- the Σ13 (431)[-111] symmetric tilt grain boundary in bcc Mo, pulled along its normal at 0 K with the lateral lattice held, 40-site bicrystal 2.7 Å across at its narrowest with boundaries 13 Å apart: RPBE (remark: not checked against measurements) change in ideal tensile strength relative to the perfect crystal pulled the same way in its primitive cell -33.8 %
- the Σ7 (321)[-111] symmetric tilt grain boundary in fcc Cu, pulled along its normal at 0 K with the lateral lattice held, 50-site bicrystal 4.4 Å across at its narrowest with boundaries 12 Å apart: r2SCAN (remark: not checked against measurements) change in ideal tensile strength relative to the perfect crystal pulled the same way in its primitive cell -30.2 %